| Formula | Symmetry | System | Method | Remark | Result |
|---|---|---|---|---|---|
| VPt4S3Se7 | #8 | Bi substitutional on Pt (Bi_{Pt}) (site 4 of 4), doped with 12.5% bismuth | PBEsol+DMFT | doubtful: the cells may differ in a second way, such as a distortion that only some of them made, so their differences needn't come from the stated change | largest persistent d-electron local moment in the paramagnet 1.689 Bohr magnetons; maximum short-time (τ = 0) d-shell moment 2.272 Bohr magnetons |
| Na5LiBi2O8 | #65 | - | DD-r²SCANH | - | median optical transition energy 7.990 eV |
| CsScHgF6 | #149 | neutral interstitial H atom (H_{i}), 27 atoms/cell | DFT-PBEsol | - | total magnetization of the cell 1 Bohr magnetons; largest atomic spin magnetic moment 0.294 Bohr magnetons |
| HfMoN | P4/nmm | - | DFT (r2SCAN) | - | near-Fermi-level density of states (DOS, window half-width ≈ 0.4 eV) 0.379 states/eV per atom |
| Cr2Rh5 | #15 | (001) face, t_film = 10.1 Å | DFT-PBEsol | - | near-Fermi-level density of states (DOS, window half-width ≈ 0.2 eV) 1.254 states/eV per atom; electron spin polarization in an energy window around EF 10.53 %; largest atomic spin magnetic moment 2.278 Bohr magnetons |
| EuPd3 | Pm-3m | (111) surface, 9.5 Å film | HSEsol | - | total magnetic moment per atom 1.66 μB/atom |
| Li2MnSnSe4 | I-4 | neutral Se interstitial, 32-atom cell | DFT (r2SCAN) | - | total magnetization of the cell 0.000 Bohr magnetons; largest atomic spin magnetic moment 4.430 Bohr magnetons |
| YMn2Si | #160 | - | MACE-MPA-0 (machine-learned potential) | without LO-TO splitting | highest phonon wavenumber at q = 0 (without LO–TO splitting) 338 1/cm |
| ScPd6Ge2 | #189 | - | SCAN+rVV10 | - | formation energy -0.62 eV per atom |
| BaAuGe | #194 | neutral Ge self-interstitial (Ge_{i}), 24 atoms/cell | DFT-PBEsol | - | near-Fermi-level density of states (DOS, window half-width ≈ 0.4 eV) 0.515 states/eV per atom |
| V2Ti2MoC5 | R3m | neutral C vacancy (site 2 of 5), 40-atom cell, from the pure elements | r²SCAN+SOC | doubtful: it includes the strain energy of another functional's geometry | ΔEf 0.13 eV |
| Sr3Ga4 | Immm | (100) surface, 4.3 Å film | MACE-MPA-0 (machine-learned potential) | - | surface energy γ 0.62 J/m^2 |
| CsCl-type CoSi | #221 | - | rMS-RPBEl | - | near-Fermi-level density of states (DOS, window half-width ≈ 0.4 eV) 0.536 states/eV per atom; electron spin polarization in an energy window around EF -62.42 %; largest atomic spin magnetic moment 0.884 Bohr magnetons |
| HfZrGa2 | C2 | neutral O interstitial, 32-atom cell | MS0 | - | near-Fermi-level density of states (DOS, window half-width ≈ 0.4 eV) 0.495 states/eV per atom |
| BaMgS2 | #59 | - | hybrid DFT (HSE06) | - | calculated energy gap 3.23 eV |
| Y2MnZrS6 | #146 | neutral S self-interstitial (S_{i}), 30 atoms per supercell, pure elements as reference | DFT-PBEsol | - | ΔEf 0.40 eV |